First-principles data

Compound	Space group	Case	Method	Surface energy [J m⁻²]
CuNi₂Mg₃La₃ (11-21)	P-62m	spin polarisation off	r²SCAN	0.9